Calculated properties

InAlN2 (Cm) by r²SCAN → computed width of the largest electronic gap close to EF 1.724 eV, computed E_LUMO − E_HOMO 1.724 eV [observed: Al0.5In0.5N (alloy, wurtzite, P63mc): optical gap 2.56 eV (film, sputtered on sapphire, degenerate n-type 10^20-10^21 cm-3, Burstein-Moss shifted)]
(100) Ta3NbP4 surface (Imm2), 4.9 Å thick layer by DFT-LDA (remark: doubtful: it includes the strain energy of another functional's geometry) → surface energy γ 2.8 J/m2
Al2O3 (Pbcn), molybdenum incorporated on the aluminum sublattice, with 12.5% molybdenum by r²SCAN → total spin moment ms of the cell 3 Bohr magnetons
LiCd2GaSe4 (I-4), zinc incorporated on the lithium sublattice, substituted fraction x = 1/4 by HSE → computed width of the largest electronic gap close to EF 1.931 eV, computed E_LUMO − E_HOMO 0.000 eV
Ba2Lu2O5 (Ima2), neutral oxygen vacancy defect (site 3 of 3), 36-atom supercell, elemental reference states by HSE (remark: doubtful: it includes the strain energy of another functional's geometry) → formation enthalpy 5.8 eV
(001) CuPSe surface (Pnma), 10.7 Å thick layer by rev-vdW-DF2 (remark: doubtful: it includes the strain energy of another functional's geometry) → surface energy γ 1.1 J/m2
(11-20) In3GaAsSb3 surface (R3m), 6.7 Å thick layer by HSE (remark: doubtful: it includes the strain energy of another functional's geometry) → surface energy γ 0.5 J/m2
YBO2Se (Cmc2_1) by GGA-PBEsol → cell volume per atom 19 Å3/atom
SnGeSe2, sheet by r²SCAN → E_vac − E_CBM 3.3 eV
Hf3ZrCN2 (R3m), (11-20) surface, 6.4 Å film by MACE-MPA-0 (machine-learned potential) → surface energy γ 2.2 J/m2
alpha-Bi2Se3, germanium incorporated on the bismuth sublattice, substituted fraction x = 1/14 by HSE06+D3(BJ) → computed width of the largest electronic gap close to EF 0.642 eV, computed E_LUMO − E_HOMO 0.000 eV [observed: undoped Bi2Se3 (rhombohedral, R-3m): band gap 0.3 eV (single crystal)]
CsRbCd2P2 (P-3m1), germanium incorporated on the phosphorus sublattice, substituted fraction x = 1/8 by PBEsol+D3(BJ) (remark: doubtful: it includes the strain energy of another functional's geometry) → substitutional energy 1.3 eV